First-principles data

| Crystal | Symmetry | System | Theory | Remark | Result |
|---|---|---|---|---|---|
| intermetallic Ir2CoZn | - | (100)-oriented film, thickness ≈ 9 Å | PBEsol+DMFT | - | largest paramagnetic-state d-shell local moment at long times 0.974 μ_B; max. d-shell μ_inst 1.647 μ_B; effective mass enhancement 1.642 |
| Co5Pt6Ni | Immm | - | PBEsol+DMFT | - | largest paramagnetic-state d-shell local moment at long times 1.278 μ_B; max. d-shell μ_inst 1.797 μ_B; effective mass enhancement 2.684 |
| Ga2Fe12SiGe | I4/mmm, tetragonal | - | PBEsol+DMFT | - | largest paramagnetic-state d-shell local moment at long times 2.354 μ_B; max. d-shell μ_inst 2.623 μ_B |
| intermetallic FePtPdNi5 | P4/mmm, tetragonal | zinc-on-iron substitution, 1 out of 4 | PBEsol+DMFT | - | largest paramagnetic-state d-shell local moment at long times 2.617 μ_B; max. d-shell μ_inst 2.813 μ_B |
| cesium nickel iodide (CsNiI3) | P63/mmc, hexagonal | (10-10) face, 13.7 Å slab | PBEsol+DMFT | not the ground state | largest paramagnetic-state d-shell local moment at long times 1.885 μ_B; max. d-shell μ_inst 1.918 μ_B |
| alpha-Ta5Si3 | I4/mcm | Fe substituting for Ta (site 3 of 3), 10% Fe | PBEsol+DMFT | - | largest paramagnetic-state d-shell local moment at long times 1.828 μ_B; max. d-shell μ_inst 2.346 μ_B |
| Mn3Fe2Ge3 | P63/mcm | Os substituting for Fe, 1 in 8 | PBEsol+DMFT | - | largest paramagnetic-state d-shell local moment at long times 3.157 μ_B; max. d-shell μ_inst 3.396 μ_B |
| Ni2AgAsO6 | R3, rhombohedral | - | PBEsol+DMFT | - | largest paramagnetic-state d-shell local moment at long times 1.882 μ_B; max. d-shell μ_inst 1.923 μ_B |
| chromium zirconium sulfide (Cr2ZrS4) | - | (001)-oriented film, approximately 11 Å thick, indexed in the ordered unit cell, with O on the outermost S sites | PBEsol+DMFT | - | largest paramagnetic-state d-shell local moment at long times 3.521 μ_B; max. d-shell μ_inst 3.734 μ_B |
| AlTi2C MAX phase | - | iridium-on-aluminum substitution, Ir doping level: 25% | PBEsol+DMFT | - | largest paramagnetic-state d-shell local moment at long times 0.082 μ_B; max. d-shell μ_inst 1.555 μ_B |
| copper iron sulfide (CuFe2S3) | Pnma, orthorhombic | (010) face, 4.8 Å slab | PBEsol+DMFT | doubtful: differences from other cells or methods may come from unequal k-meshes, smearings or other settings | largest paramagnetic-state d-shell local moment at long times 1.340 μ_B; max. d-shell μ_inst 2.241 μ_B; effective mass enhancement 2.485 |
| calcium manganese fluoride (CaMnF5) | C2/c, monoclinic | - | PBEsol+DMFT | not the ground state | largest paramagnetic-state d-shell local moment at long times 3.918 μ_B; max. d-shell μ_inst 3.965 μ_B |
| intermetallic MnGa | R-3m, rhombohedral | - | PBEsol+DMFT | - | largest paramagnetic-state d-shell local moment at long times 2.926 μ_B; max. d-shell μ_inst 3.244 μ_B |
| intermetallic Ir3Co | P-6m2, hexagonal | - | PBEsol+DMFT | - | largest paramagnetic-state d-shell local moment at long times 0.865 μ_B; max. d-shell μ_inst 1.704 μ_B |
| iron boride (FeB) | P-6m2, hexagonal | - | PBEsol+DMFT | - | largest paramagnetic-state d-shell local moment at long times 0.184 μ_B; max. d-shell μ_inst 1.638 μ_B; effective mass enhancement 1.393 |
| NiCa2Te4O10Cl2 | P-1, triclinic | neutral vacant oxygen site (site 5 of 5), 38-atom simulation cell | PBEsol+DMFT | - | largest paramagnetic-state d-shell local moment at long times 1.866 μ_B; max. d-shell μ_inst 1.903 μ_B |